compound	space group	system	method	remark	result
HfO2	Pca2_1, no. 29	Mg–La complex (Mg_Hf–La_Hf)	HSE06	the host may rearrange around La_Hf–Mg_Hf(+2); the host may rearrange around La_Hf(+2); the host may rearrange around Mg_Hf(+1)	pair binding energy (isolated defects minus complex) for Fermi level at the host's own trapped hole's level 0.75 eV
wurtzite GaN	P63mc	Si on Ga's site next to interstitial H	r2SCAN	-	pair binding energy (isolated defects minus complex) for Si_Ga^+ + H_i^+ → (Si_Ga–H_i)^2+ -0.36 eV; pair binding energy (isolated defects minus complex) for Si_Ga^+ + H_i^- → (Si_Ga–H_i)^0 0.64 eV
diamond cubic Si	Fd-3m	Ga on Si's site next to interstitial Li	HSE06	-	pair binding energy (isolated defects minus complex) for p-type limit, E_F = E_v 0.58 eV; pair binding energy (isolated defects minus complex) for E_F = E_v + E_g/2 0.58 eV; pair binding energy (isolated defects minus complex) for n-type limit, E_F = E_c 0.58 eV; pair binding energy (isolated defects minus complex) for neutral pair from neutral constituents 1.73 eV
rutile GeO2	-	vacancy–Sb complex (Vac_Ge–Sb_Ge)	PBE0	v_Ge(-4) may not be converged; v_Ge can rearrange into a lower defect	pair binding energy (isolated defects minus complex) for Sb_Ge^+ + Vac_Ge^4- → (Sb_Ge–Vac_Ge)^3- 1.86 eV
InGaZnO4	P2/m, no. 10	Hf–Ga complex (Hf_In–Ga_Zn), ordered mixed crystal	r2SCAN	-	pair binding energy (isolated defects minus complex) for Ga_Zn^+ + Hf_In^+ → (Ga_Zn–Hf_In)^2+ -0.23 eV
4H-SiC	P63mc	Al on Si's site next to a vacancy of C	HSE06	-	pair binding energy (isolated defects minus complex) for Al_Si^- + Vac_C^2+ → (Al_Si–Vac_C)^+ 1.63 eV; pair binding energy (isolated defects minus complex) for Al_Si^- + Vac_C^+ → (Al_Si–Vac_C)^0 1.31 eV; pair binding energy (isolated defects minus complex) for Al_Si^- + Vac_C^0 → (Al_Si–Vac_C)^- 0.64 eV; pair binding energy (isolated defects minus complex) for Al_Si^- + Vac_C^- → (Al_Si–Vac_C)^2- 0.30 eV
zinc-blende GaAs	F-43m	O on As's site next to Si on Ga's site	r2SCAN	-	pair binding energy (isolated defects minus complex) for O_As^+ + Si_Ga^+ → (O_As–Si_Ga)^2+ 0.16 eV
wurtzite AlN	-	Y–Sc complex (Y_Al–Sc_Al)	HSE06	-	pair binding energy (isolated defects minus complex) for Sc_Al^0 + Y_Al^+ → (Sc_Al–Y_Al)^+ -0.03 eV; pair binding energy (isolated defects minus complex) for Sc_Al^0 + Y_Al^0 → (Sc_Al–Y_Al)^0 -0.02 eV; pair binding energy (isolated defects minus complex) for Sc_Al^0 + Y_Al^0 + e⁻ → (Sc_Al–Y_Al)^- 0.20 eV